Calculated properties

crystal & system & theory & In-O distance (bond to the leaving group) [Å] \\
\hline
INT3 of HF₂⁻ attack on the In-O bond of the InCl₂(H₂O)-OIn(OH)₂(H₂O) cluster model of In₂O₃ in aqueous solution & 3 further explicit waters, etchant at 1 mol/L, a path on which the metal first binds the new group; at this point: with the bond whole and a new group other than water on the metal & B3LYP-D4/C-PCM & 2.408 \\